When Mg on B's site next to Si on B's site in BN (F-43m) (charge 0, C1 but nearly Cs symmetry, atom: the defect's Si, with 4 N as neighbours) is calculated with DFT-r2SCAN, the on-site force constant (stiffest axis, with all other atoms held) is 55.2 eV/Å², the on-site force constant (middle axis, with all other atoms held) is 48.1 eV/Å² and the on-site force constant (softest axis, with all other atoms held) is 47.0 eV/Å².
We ran DFT-r2SCAN on the O–B complex (O_C–B_Si) in 3C-silicon carbide (3C polytype, charge +1, C3v symmetry, atom: the defect's O, with 3 Si as neighbours) and found that its on-site force constant (stiffest axis, with all other atoms held) is 14.2 eV/Å², its on-site force constant (middle axis, with all other atoms held) is 14.1 eV/Å² and its on-site force constant (softest axis, with all other atoms held) is 10.1 eV/Å².
We ran DFT-r2SCAN on the F–Si complex (F_i–Si_Zr) in baddeleyite (zirconium dioxide) (charge -1, C1 symmetry, atom: the defect's Si, with 1 F, 3 O and 1 Zr as neighbours) and found that its on-site force constant (stiffest axis, with all other atoms held) is 62.2 eV/Å², its on-site force constant (middle axis, with all other atoms held) is 52.9 eV/Å² and its on-site force constant (softest axis, with all other atoms held) is 41.9 eV/Å².
We ran DFT-r2SCAN on the Sn–O complex (Sn_Ga–O_As) in gallium arsenide (charge 0, C3v symmetry, atom: the defect's O, with 3 Ga as neighbours) and found that its on-site force constant (stiffest axis, with all other atoms held) is 8.99 eV/Å², its on-site force constant (middle axis, with all other atoms held) is 8.96 eV/Å² and its on-site force constant (softest axis, with all other atoms held) is 3.31 eV/Å².